Calculated properties

We ran r2SCAN on HSE06 geometries on Ge on Si's site next to interstitial Fe in diamond cubic Si [Fd-3m] (charge +1, spin 3/2, about Cs symmetry, nucleus: Si with 4 Si at 2.33 to 2.39 Å and 1 Fe at 2.47 Å, 2.47 Å from the atom with the most spin) and found that its integrated spin magnetization in the atom's Voronoi volume is 0.026 electrons.

We ran r2SCAN+rVV10 on Ca-Zr co-doped wurtzite AlN with 8.33% Ca and 8.33% Zr on the cation sites ((0001) thin film under +3% biaxial strain, one quasirandom Al40Ca4Zr4N48 supercell) and found that its mean Z*⊥(Al), perpendicular to c is 2.59 e, its mean Born effective charge of aluminum parallel to the c axis is 2.77 e, its mean Z*⊥(Ca), perpendicular to c is 2.10 e, its mean Born effective charge of calcium parallel to the c axis is 2.35 e, its mean Z*⊥(Zr), perpendicular to c is 3.79 e and its mean Born effective charge of zirconium parallel to the c axis is 4.38 e.